formula & symmetry & experiment & functional & max. atomic moment [μB] & J$_s$ [T] & absolute value of the spin polarization at E$_F$ [%] & E(lowest non-FM order) − E(FM) [meV per magnetic atom] \\
\hline
monoclinic Ni$_3$Fe$_2$ & C2/m & Fe0.4Ni0.6 (alloy, Fm-3m): saturation moment per atom = 1.45 μB & r²SCAN & 3.03 & 1.68 & 59 & 88 \\